Compound	Symmetry	Theory	Elastic Debye temperature [K]
monoclinic W₂ZrMoC₄	P2/m, #10	r²SCAN	615.2
trigonal AgScSe₂	P3m1, #156	r²SCAN	205.6
orthorhombic TaGe₂ (tantalum digermanide)	Pnma, #62	PBEsol	394.3
orthorhombic AgMg₃Nb₆	Amm2, #38	PBEsol	328.5
trigonal MgPbSrH₆	P3m1, #156	r²SCAN	314.1
orthorhombic GaMn₃	Pmm2, #25	MACE-MPA-0 (machine-learned potential)	379.9
Mn3N	P-6m2	PBEsol	808.5
monoclinic Ta₄Zr₄SiGe₃	Pm, #6	r²SCAN	386.9